Ta2Nb2SiP7 (P1); PBEsol; DOS near E_F (about ±0.4 eV): 0.310 states/eV per atom
InAl5P3Sb3 (P3m1), ε_biax = -1.6% in the (0001) plane; r2SCAN; DOS near E_F (about ±0.4 eV): 0.068 states/eV per atom; strain energy: 5.763 meV atom⁻¹; mean in-plane stress (negative in compression): -2.249 GPa
Zr4Ta2SiC4 (C2/m); r2SCAN+SOC; DOS near E_F (about ±0.4 eV): 0.314 states/eV per atom
Fe11Si (Cmmm), no spin; AM05; DOS near E_F (about ±0.4 eV): 1.542 states/eV per atom